Eu11Cd6Sb12 (space group C2/m) by r2SCAN+rVV10 => computed band gap with SOC 0.00 eV
La2Zn7Sn (space group P-4m2), 119Sn Mössbauer spectrum by DFT-r2SCAN => Sn Mössbauer isomer shift with respect to CaSnO3 or SnO2 1.82 mm/s, QS(Sn) 0.99 mm/s, electric field gradient Vzz at Sn -12.0 ×10²¹ V/m², EFG asymmetry parameter η at the Sn site 0.00
CuSe6F2 (space group P-1) by r2SCAN+rVV10 => energy above the convex hull 111 meV per atom, cohesive energy Ec 2.96 eV per atom, density ρ 4.81 g/cm³
Ru2MnAl (space group P4/mmm) by DFT-r2SCAN => electric field gradient Vzz at Ru 1.66 ×10²¹ V/m², EFG asymmetry parameter η at the Ru site 0.09, size of the Ru NMR quadrupolar coupling CQ 18.5 MHz, highest nuclear quadrupole resonance frequency of ruthenium 5.53 MHz, electric field gradient Vzz at Mn 1.02 ×10²¹ V/m², EFG asymmetry parameter η at the Mn site 0.17